Calculated properties

Q: What does r²SCAN give for Y<sub>4</sub>Ir<sub>3</sub> in I-43d?
A: The elastic shear modulus is 27 GPa and the Young's modulus is 75 GPa.

Q: What does r²SCAN give for ordered In<sub>0.2</sub>Al<sub>0.8</sub>N in Cmc2<sub>1</sub>?
A: The net spin moment is 0.00 μ_B/atom.